[HSE06 ΔSCF on r2SCAN+rVV10 geometries] bare Si(111), with adatoms and rest atoms (2×2), surface Si atom (bonded to 4 Si, and to N of the adsorbate; 0.1 Å above the adsorbate-free surface's top heavy atom) beside intact adsorbed SiMe3(NMe2), adsorption density 0.65 nm⁻² (remark: its lab check passed, but had no case like this; the real surface's full reconstruction is left out): Si 2p3/2 binding energy (referenced to the vacuum level of the adsorbate-free surface, calibrated to one measured line) = 105.19 eV, ΔBE(Si 2p3/2) vs. the substrate peak = 1.09 eV